{"compound": "fluorite CaF2", "system": "In_{Ca}–V_{Ca}, at the lowest point of the migration energy curve", "method": "DFT-r2SCAN", "remark": "not checked against measurements", "relaxation volume for q = -1, EF at the VBM [Å^3]": 4.9, "relaxation volume for q = -1, EF at the CBM [Å^3]": -5.8}
{"compound": "amorphous Si2N2O", "system": "reaction Si-O + CH3OH → Si-OCH3 + H-O of one molecule with one Si-O bond, at one 1.61 Å bond picked as typical, with the attacked Si bonded to 3 O and 1 N, and the leaving O to 2 Si at an angle of 114° to the bond", "method": "r2SCAN+rVV10", "remark": "this method missed its lab check on reaction energies; a learned potential made the glass; the attacked bond doesn't fully break", "net reaction energy E_rxn (reference: molecule in vacuum and empty glass matrix, negative values favorable) [eV]": 2.12}
{"compound": "a-GaZnO (Ga:Zn = 2:1)", "system": "Ga atom (bonded to 5 O at 1.89 to 2.03 Å), quenched structure 3, no defects", "method": "r2SCAN with semicore states", "remark": "such values missed their lab check; a learned potential made the glass", "C_Q (e²qQ/h) of ⁷¹Ga [MHz]": -19.1}
{"compound": "β-Si3N4", "space_group": "P63/m", "system": "Ge_{Si}–Ge_{Si}, M_tot = 1 μ_B at q = -1, M_tot = 0 μ_B at q = -2, metastable state at q = -2", "method": "DFT-HSE06", "remark": "one charge is never the lowest (negative U); such energies were too low in their lab check", "vertical photoionization energy for electron emission from charge state -2 [eV]": 2.25, "vertical PL energy, valence band hole captured by the defect at q = -2 [eV]": 3.52}